Calculated properties

Crystal, Space group, System, Functional, Thermoelectric power for 10²¹ electrons/cm³ at 900 K assuming a relaxation time inversely proportional to the density of states [uV/K], Thermopower at 900 K for hole doping of 10²¹ cm⁻³ in the DOS scattering model [uV/K]
rhombohedral MoTe2, R3m, "temperature: 900, bands: hse06, doping: 21", "Boltzmann transport with scattering in proportion to the density of states (r2SCAN's bands fitted to HSE06's, with spin-orbit coupling)", -56, 120